Simulation summary

With PBE0-D3(BJ)//ωB97X-D3(BJ), we obtain for TiO⁺ formation from gas-phase TiOF (e⁻ + TiOF → TiO⁺ + F + 2e⁻) (remark: not checked against measurements) a thermodynamic energy threshold E_thr at 0 K of 12.64 eV.
With r²SCAN ΔSCF on r²SCAN+rVV10 geometries, we obtain for a surface Co atom (bonded to 7 Si, and to S of the adsorbate; 0.7 Å below the adsorbate-free surface's top heavy atom) beside reacted COS (split into CO (on Co) and S (on Co and Si)) on bare CoSi2(111), ending in a Si-Co-Si trilayer (coverage 0.91 per nm²) (remark: its lab check passed, but had no case like this; other products may be lower) an EB(Co 2p3/2) − EB(substrate Co 2p3/2) of -0.24 eV, an initial-state Co 2p3/2 chemical shift referenced to the substrate signal of -0.15 eV and a final-state (screening) contribution to the Co 2p3/2 binding energy shift from the substrate line of -0.09 eV.